HSEsol predicts that the (10-10) surface of Au5Cu [P-62m] (4.2 Å film) has a mean density of states in a window of roughly ±0.2 eV centred on E_F of 0.195 states/eV per atom.
BEEF-vdW gives the (010) facet of Mo₆Ag [No. 69] (4.4-Å-thick slab) a vacuum work function of 4.5 eV.
TPSS gives NaF3 [R-3m] (remark: doubtful: it includes the strain energy of another functional's geometry) an E_form of -1.4 eV/atom.
r2SCAN+rVV10 predicts that Sr₂MnFeO₆ [No. 123] has a mean density of states in a window of roughly ±0.4 eV centred on E_F of 0.114 states/eV per atom, a spin polarisation near the Fermi level of 42.06 % and a maximum site-projected spin moment of 3.251 μ_B.
BLYP predicts that Cl_Br (2-fold site) in TlPbBr₃ [No. 63] (site fraction 1/18) (remark: doubtful: it includes the strain energy of another functional's geometry) has a substitution energy E_sub of -0.3 eV.
HSE06 hybrid DFT gives a freestanding sheet of SnGeBi₄Te₈ an ionisation energy of 5.2 eV.
HSE06 hybrid DFT gives a neutral In interstitial in Ca2Pt3InAl4 [P-4m2] (30-atom cell, from the pure elements) (remark: doubtful: it includes the strain energy of another functional's geometry) a ΔE_f of 1.4 eV.
HSE06 hybrid DFT gives Ti2CrIr [P4/mmm] an atomic volume of 14 Å3/atom.
r2SCAN meta-GGA predicts that neutral V_P in SrLa₂P₂N₆ [No. 2] (33-atom supercell) has an average displacement of first-nearest-neighbor atoms away from the defect site of -0.161 Å and a largest displacement of a host atom of 2.073 Å.
PBEsol+DMFT predicts that neutral Ge_Fe (site 2 of 2) in MnFe₆Ge [No. 187] (24-atom supercell) has a maximum long-time d-shell magnetic moment in the paramagnetic phase of 3.368 μ_B and a largest unscreened (instantaneous) d-shell local moment of 3.583 μ_B.
PBE0 predicts that Na₃AsSe₃ [No. 161] has a calculated largest spacing between adjacent energy levels near the Fermi level of 3.383 eV and a calculated electronic gap between occupied and empty levels of 3.383 eV.
optB88-vdW gives Bi2Si3O9 [P63/m] a calculated largest spacing between adjacent energy levels near the Fermi level of 3.788 eV and a calculated electronic gap between occupied and empty levels of 3.788 eV.